Simulation summary

LaTi2Rh2 [I4/mmm, #139]; HSE06 hybrid DFT; D(E) averaged from about 0.2 eV below to about 0.2 eV above E_F 0.740 states/eV per atom
Ca3Ir4Ge4 [I-43m, #217], point defect B_{i}^{0}, 33-atom supercell, elemental reference states; optB86b-vdW (remark: doubtful: it includes the strain energy of another functional's geometry); defect formation enthalpy ΔH_f 0.8 eV
VWSi4(101) surface [P4/mmm, #123], thickness t = 8.8 Å; r2SCAN meta-GGA; work function φ 5.0 eV
Cs2NaFeH6 [P-3m1, #164]; HSEsol; net magnetization 0.1 μB/atom
Sc2NO(001) surface [C2/c, #15], thickness t = 11.1 Å; WC; work function φ 1.3 eV
W2MoVSe8 [Pmm2, #25], point defect Sb_{W} (site 2 of 2), 1 out of 4; r2SCAN+rVV10; D(E) averaged from about 0.4 eV below to about 0.4 eV above E_F 0.431 states/eV per atom
ZrS2Br2 [C2/m, #12], 2D sheet, 3-layer slab; HSE06+D3; cleavage energy 0.2 J m-2
PaCl4 [I41/amd], (001) surface, 13.1 Å film; DFT (PBEsol); nearest-neighbor distance averaged over all atoms 2.637 Å; film thickness measured between the outermost atomic centers 12.11 Å; min. internuclear distance 2.499 Å
CoNiCu [P4mm, #99], point defect V_{Co}^{0} (next to 4 Co and 8 Cu), 54-atom supercell, elemental reference states; DFT (PBEsol); defect formation enthalpy ΔH_f 1.1 eV
GdCu4In [F-43m, #216], point defect V_{In}^{0}, 24-atom supercell, elemental reference states; r2SCAN meta-GGA; defect formation enthalpy ΔH_f 1.9 eV
InTeS2(10-10) surface [R-3m, #166], thickness t = 5.4 Å; optB86b-vdW (remark: doubtful: it includes the strain energy of another functional's geometry); γ_surf 0.5 J m-2
Hf2Ti2C3N [R-3m, #166], point defect V_{Ti}^{0}, 32-atom supercell, elemental reference states; rev-vdW-DF2 (remark: doubtful: it includes the strain energy of another functional's geometry); defect formation enthalpy ΔH_f 7.0 eV
Fe10Co12AlIn [C2/m, #12]; r2SCAN meta-GGA; volume 12 Å^3/atom
FeAl2 [Fd-3m, #227], point defect Al_{Fe}^{0}, Al-rich environment, 24 atoms per supercell; HSE06 hybrid DFT (remark: doubtful: it includes the strain energy of another functional's geometry); defect formation enthalpy ΔH_f 0.0 eV
Ca2NiTe4O10Cl2 [P-1], Sb substituting for Te (4-fold site), 1 in 8; r2SCAN+rVV10 (remark: doubtful: the cell isn't fully relaxed); substitution energy 0.1 eV
Zr2Ta3C5 [R-3m], O substituting for C (site 3 of 3), 20% O; MGGAC; D(E) averaged from about 0.4 eV below to about 0.4 eV above E_F 0.369 states/eV per atom
Cd5STe4(100) surface [I-4m2, #119], thickness t = 9.0 Å; r2SCAN meta-GGA; computed band gap 1.7 eV
Ta2AuAl [P4mm, #99]; r2SCAN meta-GGA; E_f -0.2 eV/atom
Sc6SiSe3S2 [C2/m, #12], point defect In_{Sc} (site 2 of 2), 1 out of 18; MACE-MPA-0 (machine-learned potential); substitution energy 3.2 eV
Na2CdSTe [P3m1], Al substituting for Cd, 1 in 9; r2SCAN meta-GGA; substitution energy 1.0 eV
Co3Rh5Zn4B4 [P1]; DFT (PBEsol); E_f -0.3 eV/atom
C11b Ti2Pd, point defect Si_{Ti}, 1 out of 18; r2SCAN meta-GGA; lattice parameter a 3.070 Å; unit cell dimension c 10.02 Å; avg. dopant–NN distance (14 neighbors) 2.903 Å; relative change in volume per atom -1.223 %
CuNb2O6, slab model of the (100) surface, thickness: approx. 11 Å, indexing: ordered cell; DFT (PBEsol) (remark: not the ground state); IP 5.7 eV
Mg3ScZr2 [C2/m], neutral Mg vacancy (next to 8 Mg, 2 Sc and 2 Zr), 36-atom cell, from the pure elements; WC (remark: doubtful: it includes the strain energy of another functional's geometry); defect formation enthalpy ΔH_f 1.6 eV
Ca2ZnNSb [P21/m]; HSE06 hybrid DFT; volume 22 Å^3/atom
Sc2HfN3 [P-3m1, #164], point defect P_{N} (next to 3 Hf and 3 Sc), 1 out of 12; r2SCAN meta-GGA; lattice parameter a 3.235 Å; unit cell dimension c 7.930 Å; avg. dopant–NN distance (6 neighbors) 2.411 Å; relative change in volume per atom 4.799 %
SrMg2SnSi(100) surface [I4mm, #107], thickness t = 6.9 Å; HSE06 hybrid DFT (remark: doubtful: it includes the strain energy of another functional's geometry); γ_surf 0.9 J m-2
HfMoGa6 [P4/mmm], neutral Ga-on-Mo antisite, 32-atom cell, from the pure elements; HSE06 hybrid DFT (remark: doubtful: it includes the strain energy of another functional's geometry); defect formation enthalpy ΔH_f 1.5 eV
V5Cu [Cmmm], (010) surface, 6.0 Å film; HSE06 hybrid DFT; work function φ 4.8 eV
HgTeO3 [P-1], Ga substituting for Hg (5-fold site), 1 in 8; HSE06 hybrid DFT (remark: doubtful: two programs disagree under PBEsol); substitution energy -2.0 eV
LaLuO3 [R-3, #148]; DFT (PBEsol); VRH shear modulus G 48.60 GPa; VRH Young's modulus 129.7 GPa; elastic stiffness c11 231.2 GPa; elastic stiffness c12 125.9 GPa; elastic stiffness c13 89.23 GPa; elastic stiffness c33 150.2 GPa
Bi2SSeCl2 [P3m1, #156]; r2SCAN+D3(BJ); computed largest eigenvalue gap in the neighborhood of the Fermi level 1.686 eV; computed HOMO-LUMO energy gap ΔE_HL 1.686 eV